DFT results

[PBE] Sc2GaAlO6 [Cm]: average distance from the Sc site to the atoms in its nearest-neighbour shell = 2.110 Å
[r2SCAN] Sc2RuFeO6 [C2/m]: average distance from the Sc site to the atoms in its nearest-neighbour shell = 1.985 Å